First-principles data

Task: estimate the DFT (r2SCAN) result for a Zn atom (neighbours O at 1.95, 1.96 and 2.20 Å; H at 1.56 Å; nearest metal Zn at 2.73 Å; 1.56 Å from the defect) at an O vacancy holding one H (charge 0; as H on metal; the missing O was bonded to 1 Ga and 3 Zn; nearest metals Zn at 1.5 Å, Zn at 1.9 Å, Zn at 2.3 Å, Ga at 2.5 Å and In at 3.6 Å) in amorphous 1:3:6 indium-gallium-zinc oxide (remark: not checked against measurements; a learned potential made the glass; it may ionize in a larger cell; the isotropic part lacks core polarization; this form is never the stable one in HSE06).
Answer: Fermi contact term a_iso for ⁶⁷Zn 76.5 MHz, principal ⁶⁷Zn HFCC (smallest in magnitude) 74.1 MHz, intermediate-magnitude principal value of the ⁶⁷Zn hyperfine tensor 74.3 MHz and ⁶⁷Zn hyperfine coupling A_zz (largest-magnitude principal value) 81.1 MHz

Q: What does HSE06 on r²SCAN geometries give for a Zn atom (neighbours O at 1.82, 1.87 and 2.02 Å; nearest metal Ga at 2.86 Å; 2.08 Å from the defect) at an O vacancy with one H 2.4 Å away (charge 0; as H on metal; the missing O was bonded to 1 Ga and 3 Zn; the metals nearest to the vacant site are Ga at 1.7 Å, Zn at 2.1 Å, Zn at 2.1 Å, Zn at 2.5 Å and Ga at 3.2 Å) in amorphous Ga-Zn oxide (Ga:Zn = 1:5) (remark: not checked against measurements; a learned potential made the glass; the isotropic part lacks core polarization; this form is never the stable one in HSE06)?
A: The Fermi contact term a_iso for ⁶⁷Zn is -6.1 MHz, the principal ⁶⁷Zn HFCC (smallest in magnitude) is -0.3 MHz, the intermediate-magnitude principal value of the ⁶⁷Zn hyperfine tensor is -7.4 MHz and the ⁶⁷Zn hyperfine coupling A_zz (largest-magnitude principal value) is -10.8 MHz.

Task: estimate the HSE06 on r²SCAN geometries result for a Zn atom (neighbours O at 1.89, 2.01 and 2.46 Å; nearest metal Zn at 2.87 Å; 1.51 Å from the defect) with the most spin in its sphere at an O vacancy with one H 2.2 Å away (charge 0; as H on metal; the missing O was bonded to 4 Zn; the metals nearest to the vacant site are Zn at 1.5 Å, Zn at 2.3 Å, Zn at 2.9 Å, Zn at 3.1 Å and Zn at 3.2 Å) in amorphous 1:1:4 indium-gallium-zinc oxide (remark: not checked against measurements; a learned potential made the glass; it may ionize in a larger cell; the isotropic part lacks core polarization; this form is never the stable one in HSE06).
Answer: Fermi contact term a_iso for ⁶⁷Zn 585 MHz, principal ⁶⁷Zn HFCC (smallest in magnitude) 574 MHz, intermediate-magnitude principal value of the ⁶⁷Zn hyperfine tensor 576 MHz and ⁶⁷Zn hyperfine coupling A_zz (largest-magnitude principal value) 603 MHz

Q: What does HSE06 on r²SCAN geometries give for a Zn atom (neighbours O at 1.94, 1.98, 2.13 and 2.14 Å; nearest metal Zn at 2.65 Å; 5.09 Å from the defect) at an O vacancy holding one H (charge 0; as H on metal; the missing O was bonded to 2 Ga and 1 Zn; nearest metals Ga at 1.9 Å, Ga at 2.0 Å, Zn at 3.4 Å, Ga at 3.7 Å and Ga at 3.7 Å) in amorphous Ga-Zn oxide (Ga:Zn = 1:1) (remark: not checked against measurements; a learned potential made the glass; the isotropic part lacks core polarization; this form is never the stable one in HSE06)?
A: The Fermi contact term a_iso for ⁶⁷Zn is 120 MHz, the principal ⁶⁷Zn HFCC (smallest in magnitude) is 111 MHz, the intermediate-magnitude principal value of the ⁶⁷Zn hyperfine tensor is 114 MHz and the ⁶⁷Zn hyperfine coupling A_zz (largest-magnitude principal value) is 134 MHz.

Task: estimate the LAK on r²SCAN geometries result for a Zn atom (neighbours O at 1.96, 1.99, 2.04 and 2.18 Å; nearest metal Ga at 2.85 Å; 5.02 Å from the defect) at an O vacancy (charge +1; the missing O was bonded to 1 In and 2 Ga; nearest metals In at 1.4 Å, Ga at 2.0 Å, Ga at 2.4 Å, In at 3.3 Å and Zn at 3.5 Å) in amorphous 2:3:1 indium-gallium-zinc oxide (remark: not checked against measurements; a learned potential made the glass; the isotropic part lacks core polarization; this form is never the stable one in HSE06).
Answer: Fermi contact term a_iso for ⁶⁷Zn 6.1 MHz, principal ⁶⁷Zn HFCC (smallest in magnitude) 5.7 MHz, intermediate-magnitude principal value of the ⁶⁷Zn hyperfine tensor 5.8 MHz and ⁶⁷Zn hyperfine coupling A_zz (largest-magnitude principal value) 6.9 MHz

Q: What does DFT (r2SCAN) give for a Zn atom (neighbours O at 2.04, 2.06, 2.09, 2.16 and 2.19 Å; nearest metal Ga at 2.93 Å; 5.68 Å from the defect) at an O vacancy holding one H (charge 0; as H on metal; the missing O was bonded to 2 Ga and 1 Zn; nearest metals Ga at 1.8 Å, Ga at 2.0 Å, Zn at 2.4 Å, Ga at 3.6 Å and Ga at 3.6 Å) in amorphous Ga-Zn oxide (Ga:Zn = 2:1) (remark: not checked against measurements; a learned potential made the glass; it may ionize in a larger cell; the isotropic part lacks core polarization; this form is never the stable one in HSE06)?
A: The Fermi contact term a_iso for ⁶⁷Zn is 40.5 MHz, the principal ⁶⁷Zn HFCC (smallest in magnitude) is 39.5 MHz, the intermediate-magnitude principal value of the ⁶⁷Zn hyperfine tensor is 40.0 MHz and the ⁶⁷Zn hyperfine coupling A_zz (largest-magnitude principal value) is 42.1 MHz.

Task: estimate the HSE06 on r²SCAN geometries result for a Zn atom (neighbours O at 1.96, 1.99 and 2.04 Å; nearest metal Zn at 2.79 Å; 5.29 Å from the defect) with the most spin in its sphere at an O vacancy holding one H (charge 0; as H on metal; the missing O was bonded to 4 Zn; nearest metals Zn at 1.9 Å, Zn at 2.1 Å, Zn at 2.1 Å, Zn at 2.7 Å and Zn at 3.3 Å) in In-Zn-O in the amorphous phase (In:Zn at. ratio 1:3) (remark: not checked against measurements; a learned potential made the glass; the structure isn't a minimum in HSE06; it may ionize in a larger cell; the isotropic part lacks core polarization; this form is never the stable one in HSE06).
Answer: Fermi contact term a_iso for ⁶⁷Zn 433 MHz, principal ⁶⁷Zn HFCC (smallest in magnitude) 422 MHz, intermediate-magnitude principal value of the ⁶⁷Zn hyperfine tensor 423 MHz and ⁶⁷Zn hyperfine coupling A_zz (largest-magnitude principal value) 454 MHz